At the HSE06 level, rhombohedral Ni2PtAg3Bi6 (space group R-3) (-1% isotropic strain within the (0001) plane) shows a theoretical band gap of 0.00 eV.
At the AM05 level, KNa4I5 (space group R-3m) shows a theoretical band gap of 3.64 eV.
At the WC level, CdCuOS (space group P4/nmm) shows a theoretical band gap of 0.00 eV.
According to r2SCAN, tetragonal Hf2CuNi3Al2 (space group P-4m2) has a theoretical band gap of 0.00 eV.